Simulation summary

Formula; System; Functional; Remark; Energy with respect to 0.875 BaTiO3 + 0.125 CaZrO3 in their perovskite phases [meV per formula unit]
perovskite BaTiO3:Ca,Zr (1 Ca_Ba + 1 Zr_Ti per 8 f.u.); single SQS, relaxed to zero stress; DFT (PBEsol); not checked against measurements; 54.2